First-principles data

With harmonic transition-state theory on rev-vdW-DF2, we obtain for the reaction Al(N(CH3)2)2* → Al(N(CH3)2)* + N(CH3)2* on Al-terminated Al3Ta(110) (remark: this method missed its lab check on barriers) a log10 of the forward rate constant in s⁻¹ (200 °C) of 2.6, a log10 of the forward rate constant in s⁻¹ (300 °C) of 4.4, a log10 of the forward rate constant in s⁻¹ (400 °C) of 5.8 and a log10 of the backward rate constant in s⁻¹ (300 °C, per site at unit coverages) of 9.1.

With PBE0-D3(BJ)/SMD//B3LYP-D4, we obtain for the aqueous-phase reaction between NH3 and SiH2(SiH3)2 forming SiH(NH2)(SiH3)2 and H2 (1 mol dm⁻³ in pure water, undissociated forms, no explicit solvent) (remark: checked against only a few measurements) a Gibbs energy of reaction at 25 °C of -1.1 kJ/mol.

With r2SCAN+rVV10, we obtain for SiMe3(NHSiMe3) adsorbed on bare NiSi(010), in the setting Pnma, whose b is the shortest axis (coverage 0.44 per nm², intact) (remark: the thin slab distorts; the surface is metastable, as it has a lower form; at best metastable, as a reacted form is lower in r2SCAN+rVV10) a deformation energy of the surface of 0.18 eV, a deformation energy of the adsorbate of 0.85 eV, an interaction energy of the deformed adsorbate and surface of -1.97 eV and a nonlocal dispersion term of the adsorption energy of -0.77 eV.

Calculations on a Si atom (bonded to 2 O at 1.60 to 1.62 Å, 1 N at 1.72 Å and 1 Si at 2.39 Å; bonded to the added N; 0.6 Å into the Si from the interface) at a regular Si-Si bond with added H and NH2 (charge 0; 0.4 Å into the Si from the interface) in a stack of SiO2/Si(001) (model 2) with r2SCAN ΔSCF on HSE06 geometries (remark: atoms' shifts narrowly missed their lab check; one small model of the interface; the frozen core made Si's shifts 12% too large in test molecules) yield a core-level Si 2p binding-energy shift (relative to the same atom without the defect) of 0.43 eV.